Within r²SCAN, the bismuth copper oxide BiCuO3 (No. 62) is found to have a high-frequency dielectric constant ε_∞ of 8.49, an ionic dielectric constant of 7.73, a n of 2.91, a birefringence Δn of 0.499, a reflectance R (hν < E_g) of 0.239 and an optical polarizability of 12.3 Å³ per formula unit.